compound & symmetry & functional & remark & E_mix (ref. BaC2 and SrC2, both C2/c) [meV/atom] \\
\hline
ordered Ba0.75Sr0.25C2 & C2 & LDA & - & 3.376 \\
ordered Ba0.5Sr0.5C2 & P-1 & r2SCAN+D3(BJ)-ATM & doubtful: it includes the strain energy of another functional's geometry & 1.049 \\